First-principles data

r2SCAN meta-GGA run on orthorhombic Mn4Fe2Pb3Ge3 (Pmmm), m/n superlattice, m = 1, n = 1 finished: magnetic moment = 1.21 μ_B/atom
SOGGA run on orthorhombic Co2Ni (Pnma) finished: magnetic moment = 1.30 μ_B/atom
HSE06 hybrid DFT run on tetragonal Ir3Co (I4/mmm) finished: magnetic moment = 0.69 μ_B/atom
HSE12s run on CsGdSe2 (R-3m) finished: magnetic moment = 1.75 μ_B/atom
TPSS run on orthorhombic MgFePt2 (Pmmm) finished: magnetic moment = 0.92 μ_B/atom
HSE06 hybrid DFT run on Gd2VAsO8 (Pmma), 2 + 2 superlattice finished: magnetic moment = 1.17 μ_B/atom
GGA-PBEsol run on Mn2FeNi (Cmmm) (remark: doubtful) finished: magnetic moment = 0.38 μ_B/atom
GGA-PBEsol run on tetragonal Mn2C (I4/mcm) finished: magnetic moment = 0.19 μ_B/atom